gas-phase protolysis Ru(Me-amd)2(CO)2 + (CH3)3CNH2 → Ru((CH3)3CNH)(Me-amd)(CO)2 + HMe-amd, HMe-amd: N,N'-dimethylacetamidine, Me-amd: N,N'-dimethylacetamidinate
functional: ωB97X-D3(BJ)
ΔS‡(298 K, 1 bar) relative to separated reactants on the singlet surface: -212.3 J/(mol K)
ZPE(TS) − ΣZPE(isolated reactants) for the singlet path: -0.6 kJ/mol

amorphous oxide with a metal composition of In:Ga:Zn = 2:3:1, O atom (bonded to 1 In, 2 Ga and 1 Zn at 1.88 to 2.33 Å), defect-free, quenched sample 6
functional: LAK on r2SCAN geometries
remark: such values missed their lab check; a learned potential made the glass
¹⁷O NMR quadrupolar coupling parameter C_Q: 3.79 MHz

Cu in #225, atomic Br_ads on the (111) face, unreconstructed, with the A step (close-packed, with a square microfacet), on the vicinal (557) surface with terraces 12.4 Å wide, one Br per 7.6 Å of step
functional: RPBE on rescaled PBEsol geometries
remark: the same calculation in r2SCAN+rVV10 missed its lab check
E_terrace − E_step (total energies at the most stable site of each kind, positive if the step is preferred): 0.33 eV
change in step energy per unit length on moving Br from the terrace to the step: -42 meV/Å
log10 of the step-to-terrace site occupancy ratio (most stable site of each, dilute Boltzmann estimate at 25 °C): 5.6
log10 of the step-to-terrace site occupancy ratio (most stable site of each, dilute Boltzmann estimate at 200 °C): 3.5
log10 of the step-to-terrace site occupancy ratio (most stable site of each, dilute Boltzmann estimate at 400 °C): 2.5

oxidation in aqueous solution of the Si-Si bond in SiHF-Si on an edge of a ten-silicon-atom cage capped with H, mimicking a (100) face, by H2O2 together with HCl, 3 further explicit waters, etchant at 1 mol/L, its parts already together, one-step oxidation
functional: PBE0-D3(BJ)/SMD//B3LYP-D4
remark: this method missed its lab check; the change with temperature is unreliable
log10 k (Eyring, per bond, k in s⁻¹, 80 °C, 1 M preassociated etchant): -1.1

silanol-terminated SiO2(101) in the α-cristobalite structure, αOH = 4.9 OH/nm² (single silanols only), reaction O-W(NtBu)2(NMe2)* + OH → O-W(NtBu)2(OH)* + NMe2 (ligand's substitution by a radical; following O-H* + W(NtBu)2(NMe2)2 → O-W(NtBu)2(NMe2)* + HNMe2; the grafted W is bonded to one O of the surface), 1.63 nm² cell
functional: ωB97M-V//r2SCAN+rVV10
remark: not checked against measurements
E(separated products) − E(separated reactants): -0.94 eV
best-site reaction energy including product desorption, from separated reactants to separated products (best of the sites found): -1.04 eV
product-complex energy relative to the separated reactants (products adsorbed, not yet desorbed): -1.60 eV
energy needed to release the adsorbed product into the gas phase: 0.66 eV

diamond cubic Si in Fd-3m, Pt on Si's site next to S on Si's site, net spin 1 μB at charge +1 and 2 μB at charge 0
functional: DD-r2SCAN
remark: the spin is unsure; such values missed their lab check
lattice relaxation energy in charge state +1, starting from the relaxed structure of charge state 0: 0.12 eV
HR factor, q = +1, starting at the q = 0 geometry: 5.5
ħω_eff, charge state q = +1, along the +1/0 configuration coordinate: 22 meV
lattice relaxation energy in charge state 0, starting from the relaxed structure of charge state +1: 0.12 eV
HR factor, q = 0, starting at the q = +1 geometry: 5.4
ħω_eff, charge state q = 0, along the +1/0 configuration coordinate: 21 meV

gas-phase proton-transfer reaction W(NH2)3Cl2 + NH3 → W(NH2)4Cl + HCl
functional: r2SCAN-D4//ωB97X-D3(BJ)
remark: the same calculation in ωB97M-V missed its lab check on transition metals' reaction enthalpies; strong spin-orbit coupling is left out
enthalpy of reaction at 298 K: 56.7 kJ/mol

quartz-type GeO2, H interstitial defect adjacent to O-site F, charge +1, spin 1/2, about C1 symmetry, nucleus: H with 1 O at 0.99 Å, part of the defect, 2.47 Å from the atom with the most spin
functional: DD-PBE0 on HSE06 geometries
remark: this charge is never the stable one
¹H Fermi contact coupling: 8.49 MHz
axial component b of the ¹H hyperfine tensor (with A∥ = a + 2b): 4.45 MHz
∫(ρ↑ − ρ↓) dV over the atom's Voronoi cell: 0.009 electrons

Ga2O3 with an amorphous structure, Ga atom (bonded to 4 O; 3.61 Å from the defect) at an O vacancy (charge 0; the missing O was bonded to 3 Ga; nearest metals Ga at 1.4 Å, Ga at 1.6 Å, Ga at 2.3 Å, Ga at 3.1 Å and Ga at 3.6 Å)
functional: LAK on r2SCAN geometries
remark: such values missed their lab check; a learned potential made the glass
⁷¹Ga C_Q: 17.9 MHz

aqueous conversion of [WO2(C9H6NO)(OH)2]⁻ (distorted octahedral, singlet, ligand bound by 1 phenolic O and 1 ring N) to [WO3(C9H6NO)]⁻ (trigonal bipyramidal, singlet, ligand bound by 1 phenolic O and 1 ring N), balanced by liquid water; ligand, in any protonation state: 8-hydroxyquinolinate
functional: ωB97M-V/SMD//B3LYP-D4 with no outer waters
remark: not checked against measurements
change in standard Gibbs free energy at 25 °C: 8.3 kJ/mol

pre-reactive complex in the gas-phase reaction of InF3 with (CH3)3CNH2 forming In((CH3)3CNH)F2 and HF, singlet
functional: r2SCAN-D4//ωB97X-D3(BJ)
remark: not checked against measurements
ΔH(298 K) relative to separated reactants: -166.1 kJ/mol

pristine rutile SnO2(110) surface, band of the symmetric Mo-O stretch of O bonded to Mo and two Sn (one mode per cell) at the reacting site after the step MoO2Cl2 → MoO2Cl* + Cl*, 1.3 nm² cell
functional: r2SCAN+rVV10
remark: such values missed their lab check in r2SCAN+rVV10; the product may have lower forms
harmonic normal-mode frequency: 617 cm-1

HfZrO4 in #7, zirconium–oxygen divacancy, on the O site with 1 Hf + 2 Zr neighbours at a mean 2.11 Å, net spin 0 μB at charge 0 and 1 μB at charge -1
functional: HISS
remark: one charge is never the lowest (negative U); one vibration describes it poorly; such values missed their lab check
ħω_eff, charge state q = 0, along the 0/-1 configuration coordinate: 84 meV
HR factor, q = -1, starting at the q = 0 geometry: 120
ħω_eff, charge state q = -1, along the 0/-1 configuration coordinate: 33 meV

wurtzite AlN, Al-site K, net spin 1 μB at charge +1 and 0 μB at charge 0
functional: DFT-HSE06
remark: the spin is unsure; may be a broken-symmetry spin state
ΔQ (+1/0): 1.90 amu^½ Å
ΔR_max between charge states +1 and 0: 0.20 Å

free sheet of graphene, one impact of a neutral 5 eV Cl atom, incident along the normal, on a line that passes 1.10 Å from C at the top and 1.11 Å from C at the top, slab at 0 K
functional: r2SCAN molecular dynamics
remark: not checked against measurements; one trajectory, not a mean
energy along the normal that the reflected Cl lacks to escape: 0.04 eV
lateral kinetic energy of the reflected Cl (as it comes clear): 0.2 eV

α-Al2O3, H interstitial defect adjacent to Al-site Zr, charge +1, spin 1/2, about C1 symmetry, nucleus: Al with 6 O at 1.88 to 1.94 Å and 1 H at 1.95 Å, 1.95 Å from the atom with the most spin
functional: r2SCAN on HSE06 geometries
remark: this charge is never the stable one
²⁷Al quadrupolar coupling constant: 1.15 MHz
∫(ρ↑ − ρ↓) dV over the atom's Voronoi cell: -0.004 electrons

amorphous oxide with a metal composition of In:Ga:Zn = 1:1:2, O atom (bonded to 2 In and 1 Ga; 3.70 Å from the defect) at an O vacancy with one H 2.4 Å away (charge -1; as H on metal; the missing O was bonded to 1 In, 1 Ga and 2 Zn; the metals nearest to the vacant site are Zn at 1.5 Å, Zn at 1.6 Å, In at 2.0 Å, Ga at 3.0 Å and Ga at 3.6 Å)
functional: LAK on r2SCAN geometries
remark: such values missed their lab check; a learned potential made the glass; it may ionize in a larger cell; metals trap two of the electrons, and in HSE06 such forms are almost never as stable as charge +1; includes a lasting rearrangement of the glass
¹⁷O NMR quadrupolar coupling parameter C_Q: 4.73 MHz

amorphous Ga-Zn mixed oxide with a molar Ga-to-Zn ratio of 2:1, Zn atom (bonded to 4 O; 3.89 Å from the defect) at interstitial H (charge -1; as H on metal; nearest metals Ga at 1.6 Å, Zn at 1.9 Å, Ga at 3.0 Å, Ga at 3.3 Å and Ga at 3.6 Å)
functional: HSE06 on r2SCAN geometries
remark: such values missed their lab check; a learned potential made the glass; usually not the lowest form at this charge; includes a lasting rearrangement of the glass; the sign means little, as η is near 1
⁶⁷Zn quadrupole coupling constant (C_Q): 13.2 MHz

Si2Cl6 adsorbate on the Si-terminated (111) surface of CoSi2 precovered with 3.4 C₅H₅ per nm², 1.49 nm² cell
functional: optB88-vdW//rev-vdW-DF2
remark: the same calculation in rev-vdW-DF2 missed its lab check on clean surfaces; the search may have missed a lower arrangement of the layer; the clean surface's cell may differ in width
weakening of adsorption relative to the clean surface (positive if weaker): -0.13 eV

ZnEt2 adsorbed on InP(100)-(2×2), ending in P dimers with one H each, coverage 0.72 per nm², intact
functional: RPBE-D3//r2SCAN+rVV10
remark: not checked against measurements
binding energy to the surface (negative if bound): -0.80 eV

BiSbTe3 in #10, Te-site H, an ordered alloy, on the 2n site with 1 Sb + 2 Bi neighbours at a mean 3.04 Å
functional: r2SCAN+rVV10 with HSE06 band edges
remark: a lower state may be missing; a charge may not be stable; a further charge may be stable; this method missed its lab check
most positive stable charge state: 1 e

otherwise uncovered (110) surface of InAs, reaction H2(g) + CH3* → H* + CH4(g) (exchange with a surface group; the molecule's H atom bonds to the surface group's C atom, and the rest of the molecule stays on the surface) at a surface In atom, a neighbouring As bears H, 1.57 nm² cell
functional: RPBE//r2SCAN+rVV10
remark: not checked against measurements
activation energy from the adsorbed state: 1.38 eV
apparent activation energy (TS relative to the separated reactants): 1.44 eV
backward barrier from the adsorbed products: 1.60 eV
overall activation energy, largest rise from any state to a later one, with desorption included: 1.44 eV

cubic GaAs, Mn interstitial defect, charge +2, 5 unpaired electrons, no free-carrier scattering, 1e20 defects/cm³
functional: r2SCAN + T-matrix and Boltzmann transport
remark: this method missed its lab check on dopants that give free carriers; the defect's scattering is probably a little low; leaves out scattering by the defect's spin or reorientation
mean defect-induced phonon scattering rate at 0.5 THz: 0.011 ns⁻¹
mean defect-induced phonon scattering rate at 1 THz: 0.27 ns⁻¹
mean defect-induced phonon scattering rate at 1.5 THz: 3.0 ns⁻¹
mean defect-induced phonon scattering rate at 2 THz: 30 ns⁻¹
mean defect-induced phonon scattering rate at 3 THz: 31 ns⁻¹
mean defect-induced phonon scattering rate at 4 THz: 120 ns⁻¹

oxygen-assisted abstraction (CH3)2NNH2* + O* → CH3N(CH2)NH2* + OH* on Mo(110) precovered with 10.7 O per nm², 1.12 nm² cell
functional: harmonic transition-state theory on optB88-vdW//rev-vdW-DF2
remark: the same calculation in rev-vdW-DF2 missed its lab check on clean surfaces' barriers; the layer rearranges into a higher form than its reference, and a lower one may exist; the layer has a lower arrangement that the search missed; may be too fast, as any rise to the separated fragments isn't counted
log10 of the forward rate coefficient in s⁻¹ per surface site at 200 °C, for unit coverages of the reactants: -8.2
log10 of the forward rate coefficient in s⁻¹ per surface site at 300 °C, for unit coverages of the reactants: -4.5
log10 of the forward rate coefficient in s⁻¹ per surface site at 400 °C, for unit coverages of the reactants: -2.0

oxygen vacancy near the GeO2/Ge(001) interface, 5.1 Å into the amorphous GeO2 from interface 2, total charge 0, reaction: Ge-Ge + H2O → Ge-OH + H-Ge
functional: DFT-r2SCAN
remark: one path at one site in one model; may include a change elsewhere in the stack; the top is that of the reactants' approach, before the bond breaks; only H's modes are counted, with one too many at the saddle; not checked against measurements
ZPE correction to Ea,fwd with ordinary hydrogen (protium): -0.004 eV
ZPE correction to Ea,fwd with D in place of H: -0.003 eV
zero-point energy correction to the reverse barrier for hydrogen: 0.089 eV
ΔZPE of the reverse barrier with deuterium: 0.063 eV
reaction ZPE change, products minus reactants, with ¹H: -0.093 eV
reaction-energy shift from zero-point motion for ²H: -0.066 eV

P63mc phase of ZnO incorporating 2.6×10²¹ Hf atoms per cm³ in place of 6.25% of its Zn atoms, periodic array of neutral dopants, at the undoped r2SCAN lattice, site symmetry 3m, no spin-orbit coupling
functional: DFT-r2SCAN
remark: the same calculation in HSE06 missed its lab check; another form is close in energy, and other methods may prefer it
increase in the optical gap ΔEg,opt (undoped host, rigid bands, equal electron density): 2.746 eV
m*e,opt of the undoped host in the RBA at matched carrier density: 0.706 m_e
unscreened intraband plasma energy ħω_p of the dopant-free host with the Fermi level rigidly shifted to the same electron density: 3.22 eV

WC in #187, N bound to the C vacancy, N next to 6 W and 2 C, including the vacancy's formation, N taken from N2 gas, removed C referred to the pure element
functional: RPBE on rescaled r2SCAN geometries
remark: not checked against measurements
heat of solution without zero-point correction: -0.56 eV
solution energy E_sol with r²SCAN ZPE: -0.54 eV

amorphous Ga-Zn mixed oxide with a molar Ga-to-Zn ratio of 5:1, O atom (bonded to 3 Ga; 2.80 Å from the defect) at interstitial H (charge -1; as H on metal; nearest metals Ga at 1.6 Å, Zn at 1.9 Å, Ga at 3.0 Å, Ga at 3.2 Å and Ga at 3.2 Å)
functional: LAK on r2SCAN geometries
remark: such values missed their lab check; a learned potential made the glass; usually not the lowest form at this charge
¹⁷O NMR quadrupolar coupling parameter C_Q: 5.09 MHz

oxygen vacancy (V_O) close to the interface between amorphous La2O3 and amorphous HfO2, 5.4 Å into the amorphous HfO2 from interface 1, at a site bonded to 3 Hf
functional: HISS
remark: one site in one model; shallow levels aren't counted; a lower structure may be missing
stable charge state at the VBM of amorphous La2O3: 2 e
equilibrium defect charge in the n-type limit, EF = EC of amorphous La2O3: -2 e

Ni-decorated Σ7(321)/[-111] STGB in fcc-Rh, substituting for Rh, 1.23 solute atoms per nm²
functional: DFT-r2SCAN
nearest-neighbor Ni-Rh distance (shortest): 2.41 Å
Bader charge on the nickel solute: 0.17 e
expansion normal to the boundary relative to the clean boundary: -0.05 Å

solid Mo(dmamp)2(NtBu)2, molecular crystal, space group P-1, 2 formula units per primitive cell, hypothetical packing copied from the W analogue
functional: r2SCAN-D4//rev-vdW-DF2
remark: the same calculation in rev-vdW-DF2 missed its lab check on differences between like compounds
Δ_subH at 298 K: 109.1 kJ/mol

amorphous Ga-Zn mixed oxide with a molar Ga-to-Zn ratio of 1:5, Zn atom (bonded to 4 O; 3.99 Å from the defect) at an O vacancy holding one H (charge -1; as H on metal; the missing O was bonded to 1 Ga and 3 Zn; nearest metals Zn at 1.6 Å, Zn at 2.2 Å, Zn at 2.2 Å, Ga at 2.3 Å and Zn at 3.3 Å)
functional: DFT-r2SCAN
remark: not checked against measurements; a learned potential made the glass; it may ionize in a larger cell; metals trap two of the electrons, and in HSE06 such forms are almost never as stable as charge +1; without the cell's charged background, about 0.2 eV higher per unit of positive charge; with the core hole its sign may differ
Zn 1s binding energy shift in the initial-state approximation, relative to the Zn mean in the pristine film: -0.14 eV
Zn 1s binding energy shift in the initial-state approximation, relative to the same atom without the defect: 0.10 eV